Simulation summary

formula  space group  system  theory  calculated Eg [eV]
YInGaN3  Imm2  -  WC  0.62
TiNb3S4Se4  P3m1  at 6 GPa  rVV10  0.00
Tl2SnBr6  Fm-3m  -  HSE06  2.14
Hf3Si3N8  R3  +4.5% biaxial strain in the (0001) plane, other dimensions held  AM05  2.55
ordered Hf0.5Ti0.5TaO4  P2/m  at 7.5 GPa  HSE06  0.00
Nb10Sn7  P-31m  -  PBEsol  0.00
ordered Si1.5Ge0.5C  C222  at 6 GPa  LDA  0.00
Be2Pb5S5Se2  Cm  -  HSE06  1.25